Simulation summary

[LDA on r²SCAN+rVV10 geometries] MFM capacitor at V = 0 (film: Pca21 Hf0.5Zr0.5O2 (001), both electrodes: TaN (111) with Ta termination), 8 cation planes thick, ordered alloy, rock-salt TaN strained to fit the film, abrupt single-domain model, polarization counted from cubic fluorite, with 1/2 N added for each outermost cation at its top interface, at the bottom electrode (remark: the same calculation in r2SCAN+rVV10 missed its lab check; an electrode reconstructed; includes any change in the interface's bonding): change in electron Schottky barrier height on polarization reversal (P away from minus toward the electrode) = -0.68 eV
[harmonic transition-state theory on RPBE//rev-vdW-DF2] decomposition of adsorbed SiHI3 to adsorbed SiHI2 and adsorbed I on silicon-terminated HfSi(210) (indexed with b < c < a) (remark: an adsorbate has partly split; it probably has a faster way to split; further bonds break past the saddle): lg(k_fwd/s⁻¹) at 200 °C = 13.0, lg(k_fwd/s⁻¹) at 300 °C = 13.0, lg(k_fwd/s⁻¹) at 400 °C = 12.9, 300 °C reverse rate constant per site at unit coverages, log10(k/s⁻¹) = 3.5
[HSE06 on r²SCAN geometries] an extra Sn atom in amorphous silicon oxycarbide with 9% C and no H, charge 0, mean over cells' lowest sites (remark: not checked against measurements; the glass is a bond-switching model): solution energy referenced to the isolated Sn atom = -1.85 eV
[RPBE] individual Cl atom on the (100) surface of Mo (remark: not checked against measurements): energy of adsorption from the free atom (negative for stable adsorption) = -4.204 eV
[r²SCAN+rVV10] uncovered (0001) face of ruthenium, band of the antisymmetric Ru-O stretch of O bonded to C and three Ru (mixed with the skeletal bend at Ru bonded to O and 9 Ru; 2 modes per cell) at the reacting site before the step OMe* → H2C=O* + H* (earlier: OMe is adsorbed alone), slab model with a cell area of 1.0 nm² (remark: such values missed their lab check in r2SCAN+rVV10): intensity-weighted centroid of the harmonic frequencies = 333 cm-1, harmonic vibrational frequency upon H-to-D isotopic substitution = 320 cm-1
[r²SCAN with HSE06 band edges] Al2MgO4 spinel, Bi_Mg center: minimum stable charge state = -1 e
[PW6B95-D3(BJ)//ωB97X-D3(BJ)] the product complex of the gas-phase oxygen transfer IrCl(CO)2 + N2O → IrOCl(CO)2 + N2, singlet (remark: not checked against measurements; strong spin-orbit coupling is left out): H_rel (298 K, separated reactants as zero) = -50.0 kJ mol⁻¹
[r2SCAN meta-GGA] ScSi (space group Cmcm), nearest-neighbor V_Sc–O_i pair, in a hole beside the vacant site (remark: not checked against measurements): formation energy relative to the most stable O site in the extreme Sc-rich limit, where a native defect has zero formation energy = 5.73 eV, formation energy relative to the most stable O site in the extreme Si-rich limit, where a native defect has zero formation energy = 0.74 eV, ΔEf relative to the most stable O site (midpoint chemical potentials) = 2.54 eV